Simulation summary

formula; space group; functional; result
orthorhombic HfInCuSe3; Cmcm; DFT (r2SCAN); "ρ 7.05 g cm⁻³; E_hull (compound itself excluded from the hull) 74 meV per atom; E_coh per atom 4.30 eV per atom"
cubic BiAuSb; P2_13; DFT (r2SCAN); "ρ 10.88 g cm⁻³; E_coh per atom 2.79 eV per atom; electronic density of states at the Fermi level N(EF) 0.472 per eV per atom"